DFT results

- gaseous SnMe2Et, name: ethyldimethyltin: binary-encounter-Bethe (BEB) theory on Hartree-Fock orbitals with an ωB97M-V threshold (remark: not checked against measurements) total ionisation cross section σ_ion for 8 eV electrons 0.198 Å², total ionisation cross section σ_ion for 10 eV electrons 0.649 Å², total ionisation cross section σ_ion for 12 eV electrons 1.49 Å², total ionisation cross section σ_ion for 15 eV electrons 2.96 Å², total ionisation cross section σ_ion for 20 eV electrons 6.74 Å², total ionisation cross section σ_ion for 30 eV electrons 11.8 Å²
- amorphous In-Zn oxide (In:Zn = 1:3), Zn atom (neighbours O at 1.91, 1.94, 2.05 and 2.07 Å; nearest metal Zn at 2.86 Å; 2.52 Å from the defect) at interstitial H (charge +1; as a hydroxyl; nearest metals Zn at 2.5 Å, Zn at 2.5 Å, Zn at 2.5 Å, Zn at 2.6 Å and Zn at 2.7 Å): r²SCAN (remark: not checked against measurements; a learned potential made the glass; without the cell's charged background, about 0.2 eV higher per unit of positive charge; with the core hole its sign may differ) Zn 1s binding energy shift in the initial-state approximation, relative to the Zn mean in the pristine film -0.07 eV, Zn 1s binding energy shift without final-state effects, relative to the same atom in the absence of the defect -0.16 eV
- NiAs-type PbPt, r2SCAN structure: r2SCAN with spin–orbit coupling average carrier speed at the Fermi level 8.78 ×10⁵ m/s
- gas-phase reaction Pt(CO)4 → Pt(CO)3 + CO: CCSD(T)//PBE0-D3(BJ) (remark: not checked against measurements) DH_298 (bond dissociation enthalpy) 45.8 kJ/mol